First-principles data

[PBEsol on HSE06 geometries] monoclinic hafnium dioxide [#14], Pb incorporated on the Hf sublattice (Pb_{Hf}), charge -1, spin 1/2, about C1 symmetry, nucleus: Pb with 7 O at 2.16 to 2.46 Å, part of the defect and with the most spin (remark: this charge is never the stable one; the isotropic part lacks core polarization): ²⁰⁷Pb isotropic hyperfine constant A_iso = 37371 MHz, b for ²⁰⁷Pb (A∥ = a + 2b) = 22.3 MHz